DFT results

At the DFT-r2SCAN level, monoclinic BaLa3Au4 (space group Pm, No. 6) shows a spectral position of the reflectivity minimum of 420 nm and a reflectance at the local minimum of the reflection spectrum of 29 %.